DFT results

formula & system & theory & remark & ground-state q_Bader(Ru) [e] & q_Bader(Ru) with the core hole (hole charge included) [e] \\
\hline
bare Ru(0001) & surface Ru atom (bonded to 9 Ru, and to Si of the adsorbate; level with the adsorbate-free surface's top heavy atom) beside the adsorbed product of the step SiMe3(NMe2) → SiMe3* + NMe2*, coverage 0.99 per nm² & r2SCAN on r2SCAN+rVV10 geometries & the product may have lower forms & -0.25 & -0.52 \\